Simulation summary

4H-silicon carbide, chlorine incorporated on the carbon sublattice adjacent to hydrogen at an interstitial site, on the quasi-cubic site of C, net spin 1 μB at charge +1 and 0 μB at charge 0, in a metastable form at charge 0 by HSE06 (remark: depends on the cell's size; from an extrapolated curve; such barriers missed their lab check, and real ones can be far lower) => classical activation energy for hole capture at charge 0, from the CC diagram 2.35 eV
c-indium(III) oxide, ruthenium incorporated on the indium sublattice, on the In site with 6 O neighbours at a mean 2.18 Å, net spin 3 μB at charge +2 and 2 μB at charge +1 by HSE06 (remark: the host also self-traps holes; such barriers missed their lab check, and real ones can be far lower) => classical activation energy for hole capture at charge +1, from the CC diagram 0.15 eV, hole capture barrier from Marcus theory (initial charge state +1) 0.13 eV
monoclinic hafnia (P2_1/c, No. 14), carbon incorporated on the oxygen sublattice adjacent to silicon incorporated on the hafnium sublattice, on the O site with 4 Hf neighbours at a mean 2.20 Å, net spin 1 μB at charge +1 and 0 μB at charge 0 by HISS (remark: it has rearranged away from the named sites; one charge is never the lowest (negative U); such barriers missed their lab check, and real ones can be far lower) => classical electron capture barrier at charge +1 from the configuration coordinate diagram 0.27 eV, Marcus barrier height for electron trapping at the defect with charge +1 0.21 eV
diamond cubic Si (Fd-3m), B on Si's site next to interstitial Mn, net spin 5 μB at charge +1 and 4 μB at charge 0 by HISS (remark: from an extrapolated curve; such barriers missed their lab check, and real ones can be far lower) => classical electron capture barrier at charge +1 from the configuration coordinate diagram 0.27 eV
anatase (titania), cobalt incorporated on the titanium sublattice, net spin 2 μB at charge +1 and 1 μB at charge 0 by DD-r2SCAN (remark: the same atoms are lower as another defect; a lower electronic state was found; the carrier changes its orbital on the way; from an extrapolated curve; such barriers missed their lab check, and real ones can be far lower) => classical electron capture barrier at charge +1 from the configuration coordinate diagram 0.69 eV
gallium(III) nitride, fluorine at an interstitial site adjacent to hydrogen at an interstitial site, net spin 0 μB at charge +2 and 1 μB at charge +1 by r2SCAN (remark: the same atoms are lower as another defect; it has rearranged away from the named sites; one vibration describes it poorly; from an extrapolated curve; such barriers missed their lab check, and real ones can be far lower) => classical electron capture barrier at charge +2 from the configuration coordinate diagram 0.65 eV, Marcus barrier height for electron trapping at the defect with charge +2 0.19 eV, hole capture barrier from Marcus theory (initial charge state +1) 0.47 eV